Computed values

Within PBE, YAlSc2In2N6 [C2] (remark: doubtful) is found to have a harmonic average of the effective mass of holes over crystal directions of 0.792 mₑ.
An ultrathin sheet of ordered SnS1.5Se0.5 [C2/m] (1-layer) was studied in r2SCAN+D3(BJ), where its harmonic average of the effective mass of holes over crystal directions equals 0.415 mₑ.
BaSrAu4O8 [I-4] was studied in PBE+D3 (remark: doubtful), where its harmonic average of the effective mass of holes over crystal directions equals 2.715 mₑ.
YNbO4 [P2_1] was studied in PBEsol, where its harmonic average of the effective mass of holes over crystal directions equals 1.751 mₑ, its G_Hill equals 79.57 GPa, its Hill Young's modulus EH equals 202.5 GPa, its Poisson's ratio νH in the Hill approximation equals 0.273 and its aggregate compressional wave velocity VP equals 6.630 km/s.
Within r2SCAN, YScN2 [P4/mmm] is found to have a harmonic average of the effective mass of holes over crystal directions of 0.365 mₑ.
Within LDA, an ultrathin sheet of GaS [P-6m2] (1-layer) is found to have a harmonic average of the effective mass of holes over crystal directions of 3.049 mₑ.
Rb4F2BrCl [P4/m] was studied in revPBE+D3(BJ) (remark: doubtful), where its harmonic average of the effective mass of holes over crystal directions equals 1.366 mₑ.
Within PBEsol, Mg3Zn3Te2Se4 [Cm] is found to have a harmonic average of the effective mass of holes over crystal directions of 0.331 mₑ, a G_Hill of 17.69 GPa, a Hill Young's modulus EH of 47.50 GPa, a highest zone-center phonon frequency of the computed cell of 306.9 cm^-1, a mixing enthalpy with respect to P3m1 MgZnTe2 and P3m1 MgZnSe2 of 7.397 meV/atom and a Poisson's ratio νH in the Hill approximation of 0.342.
ordered Al0.25In0.75P0.5As0.5 [P1] was studied in PBE, where its harmonic average of the effective mass of holes over crystal directions equals 0.108 mₑ and its mixing enthalpy with respect to Cm In2PAs and Cm Al2PAs equals 8.038 meV/atom.
InSc4GaN6 [Cmmm] was studied in PBEsol (remark: doubtful), where its harmonic average of the effective mass of holes over crystal directions equals 0.479 mₑ.
ordered In0.8Al0.2P0.4As0.6 [I-4m2] was studied in PBEsol, where its harmonic average of the effective mass of holes over crystal directions equals 0.076 mₑ, its G_Hill equals 31.13 GPa, its Hill Young's modulus EH equals 80.20 GPa, its C11 equals 111.8 GPa and its C12 equals 28.58 GPa.
Within GLLB-SC, ordered Hg0.5Zn0.5S [P3m1] is found to have a harmonic average of the effective mass of holes over crystal directions of 0.337 mₑ.